Calculations on MgAlInGeO6 (space group #146) with MVS (remark: doubtful) yield a hole effective mass (harmonic mean over directions) of 1.926 m_0.

With GGA-PBEsol, we obtain for Au4Pt3 (space group #44) a density of states N(E) averaged over approximately E_F ± 0.2 eV of 0.767 states/eV per atom.

With HISS, we obtain for TaCo2 (space group #227) ((001)-plane biaxial strain: +1.5%, cell clamped out of plane) a calculated band gap of 0.00 eV.

With PET-MAD-S 1.6 (machine-learned potential), we obtain for CdAl2O4 (space group #11) ((001) biaxial strain, ε = -2%) a cell volume per atom of 10.0 Å³ per atom.

With r²SCAN+rVV10, we obtain for C2H5N3O3 (space group Cc) (at 2 GPa) an effective mass of electrons of 2.24 m_0.

With SevenNet-l3i5 (machine-learned potential), we obtain for Mn3Fe2Ni2 (space group #160) a c44 of 21.38 GPa and a VRH Poisson's ratio of 0.407.

Calculations on Ni2CuIn5 (space group #44) (at 8 gigapascals) with GGA-PBEsol yield a calculated band gap of 0.00 eV.

With r²SCAN, we obtain for K3TaSeTe3 (space group #160) a cell volume per atom of 38.1 Å³ per atom.

Calculations on Mo2Ga2C (space group #194) (uniaxial [0001] strain of +1.6%) with r²SCAN yield a mean transverse strain ε_trans of -0.599 %.

With r²SCAN, we obtain for VCoSi (space group #216) a mass density of 5.880 g cm⁻³, a nearest-neighbor distance averaged over all atoms of 2.330 Å, a lattice parameter a of 5.381 Å and a mean bond length between the V site and its 4 nearest neighbours of 2.330 Å.

Calculations on FeCoPt2 (space group #123) with v2-sregTM yield a density of states N(E) averaged over approximately E_F ± 0.2 eV of 0.429 states/eV per atom, an avg. Fermi velocity v_F of 5.596 10⁵ m/s, a DOS spin polarization near E_F of -15.35 % and a maximum local spin moment of 3.096 μ_B.

Calculations on TaNb3Mo3Al (space group R3) with PBEsol+DMFT yield a maximum dynamically screened moment of a d shell in the paramagnetic state of 0.091 μ_B, a maximum equal-time d-shell moment of 1.768 μ_B and a quasiparticle mass enhancement of 1.093.

Calculations on Ti3Co7 (space group C2/m) (at 2.5 GPa) with MEAM (force field) yield a cell volume per atom of 11.7 Å³ per atom.

Calculations on ZnSnGePAs (space group #1) ((001) biaxial strain, ε = +1%) with PET-OMAD-S (machine-learned potential) yield a cell volume per atom of 21.7 Å³ per atom.

Calculations on CuCNTe (space group #186) with DFT-LDA yield a θ_D from the mean sound velocity of 208.8 K.

Calculations on Fe7Ni5 (space group Pmm2) with GGA-PBEsol yield a mass density of 8.709 g cm⁻³, a nearest-neighbor distance averaged over all atoms of 2.422 Å, a lattice parameter a of 2.449 Å, a unit cell dimension b of 7.324 Å, a c-axis length of 7.274 Å and a mean bond length between the Fe site and its 12 nearest neighbours of 2.499 Å.

With PET-OMat-S (machine-learned potential), we obtain for Ti5Se4 (space group #87) a cell volume per atom of 18.4 Å³ per atom.

With DFT-LDA, we obtain for CoCu5 (space group #10) a density of states N(E) averaged over approximately E_F ± 0.2 eV of 0.553 states/eV per atom, a DOS spin polarization near E_F of -37.40 % and a maximum local spin moment of 1.170 μ_B.

With r²SCAN, we obtain for SrLi2Ni (space group #63) (cell parameters taken from SrLi2Pd) a density of states N(E) averaged over approximately E_F ± 0.2 eV of 0.409 states/eV per atom, a modulus of rigidity (Hill average) of 13.02 GPa, a Young's modulus (Voigt–Reuss–Hill average) of 32.44 GPa, a VRH Poisson's ratio of 0.246, a longitudinal wave velocity of the polycrystalline aggregate of 3.701 km s⁻¹ and a v_t (polycrystal) of 2.149 km s⁻¹.

With r²SCAN+D3(BJ), we obtain for SNF3 (space group Pnma) a calculated direct band gap of 4.915 eV.

Calculations on HfTiGe (space group #129) ((110) biaxial strain, ε = +3%) with r²SCAN (remark: doubtful) yield an elastic strain energy of 28.50 meV per atom.

Calculations on Co6TiSi4 (space group #187) with PBEsol+DMFT yield a maximum dynamically screened moment of a d shell in the paramagnetic state of 0.172 μ_B, a maximum equal-time d-shell moment of 1.606 μ_B and a quasiparticle mass enhancement of 1.390.

With PBEsol+D3(BJ), we obtain for Al3B3N3SbP2 (space group #157) a strong-absorption onset (α = 10 μm⁻¹) of 2.425 eV, a reflectance R at λ = 589 nm of 29.98 %, a n(589 nm) of 3.416, an optical constant k at λ = 589 nm of 0.125, a n(193 nm) of 2.749 and an optical constant k at λ = 193 nm of 1.909.

Calculations on naquite (FeSi) with r²SCAN yield a cell volume per atom of 10.7 Å³ per atom.

With GGA-PBEsol, we obtain for SrCuAs (space group #129) a cell volume per atom of 21.3 Å³ per atom.

Calculations on CaCu2Sn2 (space group #129) with r²SCAN yield a calculated band gap of 0.00 eV.

Calculations on NiO2 (space group #141) with rVV10 yield a cell volume per atom of 10.4 Å³ per atom.

Calculations on Pb2Ti4O9F2 (space group C2/m) (-1% biaxial strain in the (010) plane) with optB88-vdW yield an effective mass of electrons of 1.75 m_0.

Calculations on Ga2AlAs3 (space group #36) (Cmc21-type order, 33% pairs of dissimilar atoms) with MACE-MPA-0 (machine-learned potential) yield a lowest optical-branch frequency at the BZ center (negative for an imaginary mode) of 54.82 cm-1.

With MEAM (force field), we obtain for Pt4Cu3 (space group #146) (uniaxial [1-100] strain of -0.5%) an elastic strain energy of 0.155 meV per atom and a σ_uniaxial (tensile > 0) of -0.712 GPa.

With r²SCAN, we obtain for BaNb7O9 (space group #123) an E_f of -2.52 eV atom⁻¹.

Calculations on ZnSb2Te (space group #160) with HSE06+D3(BJ) yield a cell volume per atom of 29.3 Å³ per atom.